First-principles data

formula & space group & functional & result \\
\hline
C$_{14}$H$_{12}$F$_{12}$I$_{2}$N$_{2}$ & P$\bar{1}$ & r2SCAN+rVV10 & theoretical minimum direct band gap 4.22 eV; theoretical fundamental gap including spin–orbit effects 4.06 eV \\
NaP$_{4}$N$_{7}$ & C2/c & hybrid DFT (HSE06) & theoretical minimum direct band gap 5.77 eV; theoretical fundamental gap including spin–orbit effects 5.75 eV \\
FrGeAt$_{3}$ & R3m & r2SCAN+rVV10 & theoretical minimum direct band gap 0.70 eV; theoretical fundamental gap including spin–orbit effects 0.24 eV; theoretical minimum vertical band gap in the presence of SOC 0.27 eV \\
β-BaAlF$_{5}$ & - & DFT (r2SCAN) & theoretical minimum direct band gap 8.34 eV \\
CsMn$_{2}$PuCl$_{8}$ & R$\bar{3}$ & r2SCAN+U & theoretical minimum direct band gap 2.03 eV; theoretical fundamental gap including spin–orbit effects 1.87 eV \\
Ba5Hf2N6 & P-1 & DFT (r2SCAN) & theoretical minimum direct band gap 1.95 eV; theoretical fundamental gap including spin–orbit effects 1.90 eV \\
Sr$_{5}$N$_{2}$S$_{2}$ & C2/m & hybrid DFT (HSE06) & theoretical minimum direct band gap 1.78 eV; theoretical fundamental gap including spin–orbit effects 1.67 eV \\
KRhH2F8 & #2 & hybrid DFT (HSE06) & theoretical minimum direct band gap 2.14 eV \\
Sr$_{3}$ZnTa$_{2}$O$_{9}$ & P$\bar{3}$m1 & hybrid DFT (HSE06) & theoretical minimum direct band gap 5.29 eV; theoretical fundamental gap including spin–orbit effects 4.91 eV; theoretical minimum vertical band gap in the presence of SOC 5.22 eV \\
C17H15N3 & P-1 & hybrid DFT (HSE06) & theoretical minimum direct band gap 2.93 eV; theoretical fundamental gap including spin–orbit effects 2.88 eV \\
Rb$_{3}$InBr$_{6}$ & P2$_{1}$/c & hybrid DFT (HSE06) & theoretical minimum direct band gap 4.21 eV; theoretical fundamental gap including spin–orbit effects 4.02 eV \\
K$_{3}$YSc$_{2}$S$_{6}$ & C2/m & hybrid DFT (HSE06) & theoretical minimum direct band gap 3.49 eV; theoretical fundamental gap including spin–orbit effects 2.95 eV \\